DFT results

With r²SCAN, we obtain for arsenic-site boron (BAs) in zinc-blende gallium arsenide (global-minimum configuration found for each charge state) a relaxation volume (charge -2, Fermi level at the valence band top) of -18.0 Å³, a relaxation volume (charge -2, Fermi level at the conduction band bottom) of -53.4 Å³, a slope of the formation energy with tensile biaxial strain in the (001) plane (charge -2, Fermi level at the valence band top) of 93 meV/% and a slope of the formation energy with tensile strain under uniaxial stress along [110] (charge -2, Fermi level at the valence band top) of 46 meV/%.